(001)-oriented monoclinic wolframite NbScO$_{4}$ surface, 5.1 Å thick layer / PBEsol / electron affinity 4.05 eV
(110)-oriented zinc-blende InSb surface (F-43m, no. 216), 11.7 Å thick layer / r2SCAN / IP 4.75 eV [experimental value: ionisation energy 4.84 eV (single crystal, (110) face, 1x1 surface)]